First-principles data

Formula & Symmetry & Method & Remark & Theoretical band gap narrowing due to unoccupied surface states [eV] & Theoretical energy by which filled surface states extend into the bandgap [eV] & Theoretical energy range of the band gap covered by surface states [eV] \\
\hline
rock-salt ZnO & Fm-3m & a search for surface states (r²SCAN) & - & 0.06 & 0.07 & 0.14 \\
Be2 Cd1 Te4 Zn1 & P2₁ & a search for surface states (r²SCAN+rVV10) & may differ on a face or cut of like energy & 0.00 & 0.00 & 0.00 \\